DFT results

Mg2Cd2SSeTe2 (space group Pmm2, no. 25), +0.5% (001) biaxial strain
functional: GGA-PBEsol
orientationally averaged effective hole mass (harmonic average): 0.295 m_0

Y3In2GaN6 (space group P4mm, no. 99)
functional: r²SCAN
remark: doubtful
orientationally averaged effective hole mass (harmonic average): 0.940 m_0

ScInGa2O6 (space group R3, no. 146)
functional: GGA-PBE
remark: doubtful
orientationally averaged effective hole mass (harmonic average): 1.954 m_0

ScGe2SbTe5 (space group P3m1, no. 156), -0.5% (0001) biaxial strain
functional: rev-vdW-DF2
orientationally averaged effective hole mass (harmonic average): 0.127 m_0
total energy per atom referenced to zero strain: 0.413 meV per atom
mean in-plane normal stress in the tension-positive convention: -0.422 GPa

hexagonal Y2O2S (space group P-3m1, no. 164), +2% biaxial (11-20) strain at constant perpendicular cell length
functional: GGA-PBE
orientationally averaged effective hole mass (harmonic average): 0.978 m_0
total energy per atom referenced to zero strain: 10.37 meV per atom
mean in-plane normal stress in the tension-positive convention: 4.941 GPa

MgCd2Zn3O6 (space group C222, no. 21), +1% (010) biaxial strain
functional: PBEsol+D3
orientationally averaged effective hole mass (harmonic average): 0.372 m_0

K2TaNbO6 (space group P4/mmm, no. 123), [110]–[001] shear strain: +4.5%
functional: GGA-PBEsol
remark: doubtful
orientationally averaged effective hole mass (harmonic average): 1.478 m_0

CuScSe2 (space group I-42d, no. 122)
functional: GGA-PBEsol
remark: doubtful
orientationally averaged effective hole mass (harmonic average): 1.651 m_0

ScGaAl2O6 (space group R3, no. 146)
functional: GGA-PBEsol
orientationally averaged effective hole mass (harmonic average): 1.628 m_0

chalcopyrite CuBS2, +1.2% (001) biaxial strain
functional: GGA-PBEsol
orientationally averaged effective hole mass (harmonic average): 0.603 m_0
total energy per atom referenced to zero strain: 2.118 meV per atom
mean in-plane normal stress in the tension-positive convention: 2.092 GPa

HfZrCl8 (space group P2, no. 3)
functional: GLLB-SC
remark: doubtful
orientationally averaged effective hole mass (harmonic average): 1.992 m_0

In2Ga3AlN6 (space group Cm, no. 8), +3% (001) biaxial strain
functional: LDA
orientationally averaged effective hole mass (harmonic average): 0.683 m_0

ScAlSe2Te (space group R3m, no. 160)
functional: PBE+D3(BJ)
orientationally averaged effective hole mass (harmonic average): 0.396 m_0

BeCd3S2Se2 (space group P3m1), +1% biaxial strain in the (11-20) plane, other dimensions held
functional: GGA-PBEsol
orientationally averaged effective hole mass (harmonic average): 0.343 m_0
total energy per atom referenced to zero strain: 1.730 meV per atom
mean in-plane normal stress in the tension-positive convention: 1.391 GPa

WMoTe4 (space group P-6m2)
functional: LDA
remark: doubtful
orientationally averaged effective hole mass (harmonic average): 1.195 m_0

MoSSe, ultrathin sheet
functional: r²SCAN
orientationally averaged effective hole mass (harmonic average): 3.405 m_0

Na6Cl5I (space group Cmmm, no. 65)
functional: GGA-PBEsol
remark: doubtful
orientationally averaged effective hole mass (harmonic average): 1.302 m_0

SiO2 (space group I-4, no. 82)
functional: GGA-PBE
remark: doubtful
orientationally averaged effective hole mass (harmonic average): 4.012 m_0

KNaNb2O6 (space group R3m, no. 160), [0001]–[1-100] shear strain: +3.6%
functional: GGA-PBEsol
remark: doubtful
orientationally averaged effective hole mass (harmonic average): 1.537 m_0

Y4AlGaN6 (space group Cm, no. 8), lattice fixed to that of In4AlGaN6
functional: LAK
remark: doubtful
orientationally averaged effective hole mass (harmonic average): 2.045 m_0

Ca3SnBr8 (space group P3m1, no. 156)
functional: LDA
orientationally averaged effective hole mass (harmonic average): 2.661 m_0

ZrGeO4 (space group Cmmm, no. 65)
functional: GGA-PBEsol
orientationally averaged effective hole mass (harmonic average): 1.697 m_0
G_VRH: 107.0 GPa
Young's modulus E in the Hill approximation: 275.9 GPa

ZrHfO4 (space group P21)
functional: LDA
remark: doubtful
orientationally averaged effective hole mass (harmonic average): 2.801 m_0

Al2PAs (space group R3m, no. 160)
functional: GGA-PBEsol
orientationally averaged effective hole mass (harmonic average): 0.278 m_0
G_VRH: 42.52 GPa
Young's modulus E in the Hill approximation: 108.2 GPa
elastic stiffness c11: 144.4 GPa
elastic stiffness c12: 51.26 GPa

BaSrTi2O6 (space group P4mm), +3% biaxial strain in the (001) plane
functional: optB88-vdW
remark: doubtful
orientationally averaged effective hole mass (harmonic average): 1.234 m_0

Li2NiH4 (space group I4/mmm, no. 139), lattice fixed to that of Li2PdH4
functional: GGA-PBE
orientationally averaged effective hole mass (harmonic average): 2.806 m_0
G_VRH: 10.99 GPa
Young's modulus E in the Hill approximation: 27.14 GPa
elastic stiffness c11: 58.83 GPa
elastic stiffness c12: 2.08 GPa

HfO2 (space group C2/m, no. 12), -1.6% (100) biaxial strain
functional: vdW-DF2
remark: doubtful
orientationally averaged effective hole mass (harmonic average): 3.229 m_0

GeSi9 (space group I-4m2, no. 119), uniaxial [100] strain of +0.8%
functional: GFN1-xTB (tight binding)
orientationally averaged effective hole mass (harmonic average): 0.288 m_0
total energy per atom referenced to zero strain: 0.525 meV per atom
uniaxial normal stress (compression negative): 0.942 GPa

RbKNb2O6 (space group P4/mmm, no. 123), uniaxial [001] strain of +1.6%
functional: r²SCAN
remark: doubtful
orientationally averaged effective hole mass (harmonic average): 1.478 m_0

PbMgS2 (space group R3m, no. 160)
functional: GLLB-SC
remark: doubtful
orientationally averaged effective hole mass (harmonic average): 0.834 m_0

tetragonal PbTiO3 (space group P4mm), +1.6% biaxial strain in the (110) plane
functional: LDA
orientationally averaged effective hole mass (harmonic average): 0.456 m_0
total energy per atom referenced to zero strain: 4.228 meV per atom
mean in-plane normal stress in the tension-positive convention: 3.417 GPa

TiSiO4 (space group F-43m, no. 216)
functional: optB88-vdW
remark: doubtful
orientationally averaged effective hole mass (harmonic average): 1.624 m_0